Simulation summary

With transition-state theory on HSE06-D3(BJ)//r2SCAN+rVV10 with a ωB97M-V cluster correction, we obtain for the reaction SiH3* + H* → SiH2* + H2(g) (elimination from an adsorbed fragment; the group's H leaves with the other site's H) at two neighbouring rebonded atoms at a step's foot (Si-SiH3 and Si-H) on H-covered Si(001)-(2×1) with rebonded SB step edges, apart from the reacting sites (surface cell area 4.73 nm²) (remark: not checked against measurements) a log10[k(400 °C)/s⁻¹] of -11.9, a log10[k(600 °C)/s⁻¹] of -6.3, a log10[k(800 °C)/s⁻¹] of -2.7 and a log10[k(1000 °C)/s⁻¹] of -0.3.